Computed values

## TbNi2Ge2 (terbium nickel germanide) in I4/mmm
r²SCAN results
1D u_rms(Tb) at 298 K: 0.079 angstrom
1D u_rms(Ni) at 298 K: 0.096 angstrom
1D u_rms(Ge) at 298 K: 0.085 angstrom